Q: What does HSE06 + Boltzmann transport with a constant relaxation time give for B2 ZrRu in Pm3̄m (r2SCAN structure) (remark: the same calculation in r2SCAN missed its lab check on Hall coefficients for a constant mean free path)?
A: The normal Hall coefficient at 295 K (low field, negative for n-type conduction) is 4.80 ×10⁻¹⁰ m³/C.

Q: What does r2SCAN-D4//ωB97X-D3(BJ) give for the gas-phase ion-pair formation e⁻ + RuH2 → RuH⁺ + H⁻ + e⁻ (remark: not checked against measurements; a ground state's spin is unsure)?
A: The thermochemical threshold E_th(0 K) is 10.30 eV.

Q: What does PBEsol on r2SCAN+rVV10 geometries give for TiO₂:Bi,H (rutile, 1 Bi_Ti + 1 H_i in 8 f.u.) (lowest arrangement found, stress-free, space group P1, the ideal rutile cell's axes a ≤ b) (remark: not checked against measurements)?
A: The mean Born dynamical charge of titanium in the a direction is 5.54 e, the mean Born charge of titanium in the b direction is 5.70 e, the avg. Ti Born effective charge (BEC, cc component) is 6.72 e, the mean Born dynamical charge of bismuth in the a direction is 4.86 e, the mean Born charge of bismuth in the b direction is 5.05 e and the avg. Bi Born effective charge (BEC, cc component) is 6.06 e.

Q: What does HSE06 on r2SCAN geometries give for a Ga atom (bonded to 4 O; 3.78 Å from the defect) at an O vacancy holding one H (charge +1; as H on metal; the missing O was bonded to 2 In, 1 Ga and 1 Zn; nearest metals Ga at 1.8 Å, In at 2.2 Å, In at 2.3 Å, Zn at 2.4 Å and In at 3.6 Å) in a-InGaZnO₄ obtained at a quenching rate of 270 K ps⁻¹ (remark: such values missed their lab check; a learned potential made the glass)?
A: The quadrupole interaction constant C_Q of the ⁷¹Ga nucleus is 12.8 MHz.

Q: What does r2SCAN-D4//PBE0-D3(BJ) give for the gas-phase reaction AlI3 + H2S → AlI2(SH) + HI (remark: not checked against measurements; the saddle lies below the separated products; the barrier from the reactants' complex may be much higher)?
A: The one-step barrier height in enthalpy at 298 K with respect to the free reactants is 8.8 kJ/mol.

Q: What does r2SCAN+rVV10//rev-vdW-DF2 give for the conversion of surface-bound N(CH₃)₂ and N₂H₄ into surface-bound HN(CH₃)₂ and NH₂NH on W(110) (remark: not checked against measurements)?
A: The surface reaction energy ΔE, each adsorbate in its own cell is -0.62 eV.

Q: What does a mean-field microkinetic model on rev-vdW-DF2 (worse than guessing on published processes) give for Mo growth on Mo(321) by thermal ALD, half-cycle A: MoOCl₄, half-cycle B: O₂ (doses: 10 Pa for 2 s then 100 Pa for 10 s, with 5 s purges) (remark: this model missed its lab check; every site acts as a step edge in the model; saturation is unsure, as dense layers rebuild the surface; no growth of Mo, with solid MoO2 favoured; that may be false, as this functional puts deposition too far uphill)?
A: The net Mo GPC at 100 °C is 0.00 atoms/nm², the net Mo GPC at 200 °C is 0.00 atoms/nm², the net Mo GPC at 300 °C is 0.00 atoms/nm² and the net Mo GPC at 400 °C is 0.00 atoms/nm².

Task: estimate the r2SCAN + T-matrix and Boltzmann transport result for the K_Si defect in 3C-carborundum (charge +1, 2 unpaired electrons, no free-carrier scattering, 1e20 defects/cm³) (remark: this method missed its lab check on dopants that give free carriers; leaves out scattering by the defect's spin or reorientation; may not be converged in the phonon mesh).
Answer: κ_lat at room temperature with the defects modeled as pure mass disorder 434 W m⁻¹ K⁻¹

Task: estimate the rev-vdW-DF2 result for the conversion of surface-bound Al(CH₃)₂ and RuCl₄ into surface-bound Al(CH₃)₂Cl and RuCl₃ on Ru(0001) (remark: this method missed its lab check; only an estimate, as no saddle converged).
Answer: activation barrier from reactants adsorbed at infinite separation 0.51 eV

Q: What does r²SCAN give for H interstitial in 1:1:2 (In:Ga:Zn) amorphous In-Ga-Zn oxide (charge +1, as a hydroxyl whose O is bonded to Zn at 1.97 Å, Zn at 2.00 Å, Zn at 2.38 Å, with the next O 1.79 Å from H) (remark: a learned potential made the glass; this method's wavenumbers just missed their lab check)?
A: The ν_O-H (harmonic) is 3421 cm^-1, the O–H distance is 0.982 Å and the net charge on H by Bader partitioning is 0.62 e.

Q: What does GGA-PBEsol give for polar orthorhombic (Pca21) HfO2 with Ce on 12.5% of the cation sites ((111) film at 0% biaxial strain, one quasi-random Hf28Ce4O64 cell, single domain, axis 1 the long one and 3 along the polarization as counted from fluorite) (remark: not checked against measurements)?
A: The effective d33 of a film clamped by its substrate, along the film normal is -2.03 pm/V.

Q: What does ωB97M-V//ωB97X-D3(BJ) give for gaseous Ru(Me-amd)(CO) (name: carbonyl(N,N'-dimethylacetamidinato)ruthenium)?
A: The electronic spin-state splitting E_quartet − E_doublet is 0.42 eV.

Q: What does r2SCAN ΔSCF on r2SCAN+rVV10 geometries give for a Hf atom (in C4H14HfN3; bonded to 3 N, and to 2 O of the surface) of the adsorbed product of the step O-Hf(C5H5)(NMe2)2* + NH3 → O-Hf(NH2)(NMe2)2* + CpH (earlier: HfCp(NMe2)3 binds at O-H and loses NMe2 as HNMe2) on α-cristobalite SiO2(101) with 4.9 single silanols per nm² (coverage 0.61 per nm²) (remark: its lab check passed, but had no case like this; its calibration, in a metal, may not carry over; the product may have lower forms; less sure for a transition metal in a compound)?
A: The E_B(Hf 4f7/2) (adsorbate-free surface E_vac = 0, calibrated to one experimental line) is 21.08 eV.

Q: What does LAK + a wind-force scattering model give for a single Al self-diffusion hop by the vacancy mechanism in AuAl in P2₁/m (3.43 Å jump with fractional vector 0, -1, 0, from the 2e Al site whose nearest neighbor is Au at 2.61 Å to an equivalent one, cell with β = 92°) (remark: the same calculation in r2SCAN missed its lab check; the jump passes through an intermediate minimum)?
A: The electron-wind coefficient K = Z*_wind ρ for current along the jump (negative for a push along the electron flow) is -110 uOhm cm.

Q: What does r2SCAN ΔSCF on r2SCAN+rVV10 geometries give for a C atom (in C6H19HfN4; bonded to 2 H, N and C; one of 2 alike) of the adsorbed product of the step N-Hf(NEtMe)3* + N2H4 → N-Hf(NEtMe)2(NHNH2)* + HNEtMe (earlier: Hf(NEtMe)4 binds at N-H and loses NEtMe as HNEtMe) on β-Si₃N₄ (0001) facet functionalized with NH₂ at 6.0/nm² and NH at 6.0/nm² (coverage 0.67 per nm²) (remark: its lab check passed, but had no case like this; the product may have lower forms)?
A: The E_B(C 1s) (adsorbate-free surface E_vac = 0, calibrated to one experimental line) is 289.36 eV.

Q: What does r2SCAN+rVV10//rev-vdW-DF2 give for the decomposition of chemisorbed or physisorbed CCHCHCHC to surface-bound CCHCHCC and H on Al/Ir-terminated IrAl(110) (remark: the same calculation in rev-vdW-DF2 missed its lab check)?
A: The reaction barrier measured from the adsorbed reactant is 1.96 eV.